First-principles data

[a collision-limit estimate on PBE0-D3(BJ)] gas-phase reaction RhCp(vtms)(CO) → RhCp(vtms) + CO, vtms: vinyltrimethylsilane (remark: not checked against measurements): upper limit of log10 k∞ (k∞ in s⁻¹) at 200 °C = -2.3, upper limit of log10 k∞ (k∞ in s⁻¹) at 300 °C = 1.2, upper limit of log10 k∞ (k∞ in s⁻¹) at 400 °C = 3.7
[r2SCAN+rVV10] a shorted capacitor of wurtzite Zn0.67Mg0.33O (0001) between Nb-ended NbN(111) electrodes, 8 cation planes thick, ordered alloy with zigzag chains of the rarer cation, rock-salt NbN strained to fit the film, single domain, planes counted from the interface that the polarization points away from (remark: not checked against measurements; an interface reacted): local cation–anion polar displacement normal to the interface at cation plane 1 = 0.83 Å, local cation–anion polar displacement normal to the interface at cation plane 2 = 0.59 Å, local cation–anion polar displacement normal to the interface at cation plane 3 = 0.59 Å, local cation–anion polar displacement normal to the interface at cation plane 4 = 0.59 Å, local cation–anion polar displacement normal to the interface at cation plane 5 = 0.59 Å, local cation–anion polar displacement normal to the interface at cation plane 6 = 0.57 Å
[r²SCAN] NiAl (Pm-3m), free-standing 0.74 nm thick (111) film, 9 atomic layers, both faces Al-terminated, with 7.1 F atoms/nm² adsorbed in an ordered layer on the top face: separation of atomic planes 1 and 2 from the top after relaxation = 1.064 Å, separation of atomic planes 2 and 3 from the top after relaxation = 0.478 Å, separation of atomic planes 3 and 4 from the top after relaxation = 0.966 Å
[harmonic transition-state theory on rev-vdW-DF2] reaction (EtCp)* → cyclo[C(CHCH3)CHCHCHCH]* + H* on Ni/Si-terminated NiSi(111) (remark: this method missed its lab check on barriers; the barrier may be too low, as DFT didn't follow the whole path): log10(k1/s⁻¹), forward step, T = 200 °C = 1.0, log10(k1/s⁻¹), forward step, T = 300 °C = 3.1, log10(k1/s⁻¹), forward step, T = 400 °C = 4.7, lg(k_rev/s⁻¹) at 300 °C, site-normalised, unit coverages = 2.9
[GGA-PBEsol] HfMo2 (Fd-3m), after r2SCAN structural relaxation: Sharvin conductance per unit area through the (001) plane = 0.629 ×10¹⁵ S/m², Sharvin conductance per unit area through the (110) plane = 0.636 ×10¹⁵ S/m², Sharvin conductance per unit area through the (111) plane = 0.620 ×10¹⁵ S/m²
[r2SCAN with a full core hole] amorphous InGaZnO4 of low density (5.24 g/cm³), O atom (neighbours Zn at 1.96 Å (which has 4 O), Zn at 1.98 Å (4 O), In at 2.19 Å (6 O), In at 2.22 Å (4 O); 2.51 Å from the defect) at an O vacancy (charge 0; the missing O was bonded to 2 In and 1 Zn; nearest metals In at 1.6 Å, In at 1.7 Å, Zn at 2.2 Å, Ga at 3.2 Å and Zn at 3.3 Å), 1 eV broadening, energy scale calibrated to ZnO's measured peak (remark: such values missed their lab check; a learned potential made the glass): oxygen K-edge XAS onset (0.25 Mb cross-section threshold) = 531.72 eV, center of gravity of the O K-edge absorption from 528 to 548 eV = 538.35 eV, O K-edge XAS peak position (1st of 2 peaks) = 533.4 eV, O K-edge NEXAFS peak energy (2nd peak out of 2) = 538.2 eV
[r2SCAN + harmonic transition-state theory] N vacancy near the interface of SiO2 deposited on the polar faces of GaN, 5.9 Å into the GaN from interface 2, the N face, (000-1), of GaN against SiO2, total charge +2, reaction: H in the N vacancy → the vacancy + H on a nearby anion (remark: one path at one site in one model; only H's modes are counted; no tunnelling; not checked against measurements): H/D KIE for the forward step at 125 °C = 1.1, H/D KIE for the forward step at 400 °C = 1.3, kr,H/kr,D at 125 °C = 4.0, kr,H/kr,D at 400 °C = 2.4
[r²SCAN] CuAl2 (I4/mcm), free-standing 3 nm thick (101) film, 48 atomic layers, both faces Al-terminated and cut 0.34 Å above the next Cu layer (remark: not checked against measurements): energy per atom relative to the bulk crystal at 0 K = 0.073 eV per atom, excess energy per unit nominal surface area at 0 K = 1.22 J/m2
[scalar-relativistic Hartree-Fock] isolated neutral Pd–Pt atom pair, energies in the center-of-mass system, collision at zero impact parameter, lowest state found (remark: not checked against measurements; lacks spin-orbit coupling, which matters here): turning-point distance for a collision energy of 1 eV = 2.120 Å, turning-point distance for a collision energy of 3 eV = 1.981 Å, turning-point distance for a collision energy of 10 eV = 1.738 Å, turning-point distance for a collision energy of 30 eV = 1.494 Å, turning-point distance for a collision energy of 100 eV = 1.215 Å
[r²SCAN] amorphous In-Ga mixed oxide with a molar In-to-Ga ratio of 1:1, O atom (bonded to 4 In; 3.78 Å from the defect) at interstitial H (charge -1; as a hydroxyl; nearest metals Ga at 2.3 Å, In at 2.5 Å, In at 2.8 Å, In at 3.1 Å and In at 3.4 Å) (remark: not checked against measurements; a learned potential made the glass; metals trap two of the electrons, and in HSE06 such forms are almost never as stable as charge +1; includes a lasting rearrangement of the glass; without the cell's charged background, about 0.2 eV higher per unit of positive charge; with the core hole its sign may differ): initial-state contribution to the O 1s binding energy shift from the average over O atoms in the defect-free film = 0.04 eV, change in the atom's initial-state O 1s binding energy on introducing the defect = 0.11 eV
[ωB97M-V//ωB97X-D3(BJ)] the gas-phase dissociation MnCl(CO)2 → MnCl(CO) + CO (remark: not checked against measurements): bond dissociation energy at 0 K = 0.61 eV
[GGA-PBEsol] (0001)-oriented β-Si3N4 with 6.0 NH2 and 6.0 NH surface species per nm², band of the symmetric N-H stretch of hydrogen-bonded NH2 bonded to N (one mode per cell) at the reacting site after the step N-MoF5* + N2H4 → N-MoF4(NHNH2)* + HF (earlier: MoF6 binds at N-H and loses F as HF; one surface proton had also moved), lateral cell size 1.5 nm² (remark: the product may have lower forms): average length of the bonds undergoing the stretching vibration = 1.029 Å
[rev-vdW-DF2//r2SCAN+rVV10] fluorinated wz-ZnO(10-10), 11.9 F nm⁻², ligand transfer F* + SiHCl(CH3)2 → Cl* + SiHF(CH3)2, which hands Cl to a top Zn atom (originally bonded to 4 F and 1 O), lateral cell area of 1.34 nm² (remark: r2SCAN+rVV10 missed its lab check on barriers; a lower path may exist; the surface is metastable, as it has a lower form): Ea from the adsorbed state = 0.52 eV, transition-state energy relative to the separated reactants = 0.09 eV, barrier for the reverse step, starting from the adsorbed products = 0.89 eV, max_(i<j) (Ej − Ei) along the reaction path, including desorption = 0.52 eV
[HSE06-D3(BJ)//r2SCAN+rVV10] OH-terminated a-MoO3 (4.1 OH/nm²) as a model for molybdenum native oxide, reaction O-H* + MoO2Cl2 → O-MoO2Cl* + HCl at a full inhibitor layer of butanethiol (bound by BuSH + OH* → C4H9S* + H2O; 4.1 per nm²), less one molecule per cell,, lateral cell area: 1.46 nm² (remark: not checked against measurements; one patch of a glass that a learned potential made): transition-state energy relative to the separated reactants = -0.08 eV, activation barrier relative to the adsorbed state = 0.96 eV, ΔE‡ shift of the TS level by the inhibitor (inhibited − uninhibited, best site on each) = -0.34 eV, ΔE_rxn (separated reactants → adsorbed products) = -0.08 eV, reaction energy between isolated reactants and isolated products = 0.16 eV
[r2SCAN with HSE06 band edges] B-Ta2O5, Nb_Ta (remark: a further charge may be stable): highest thermodynamically stable charge state = 0.00 e, lower end of the stable charge-state range = -1 e
[r2SCAN on r2SCAN+rVV10 geometries] pristine molybdenum (110) substrate, Ru atom (bonded to 7 C, and to Mo of the surface) of intact adsorbed tricarbonyl(2,3-dimethylbutadiene)ruthenium, adsorbed at an areal density of 0.89/nm² (remark: at best metastable, as a reacted form is lower): ground-state q_Bader(Ru) = 0.60 e, Bader charge of Ru with the core hole (hole charge included) = 0.22 e, ΔN_Bader of the adsorbate (core-hole state minus ground state, overestimates charge transfer) = 0.93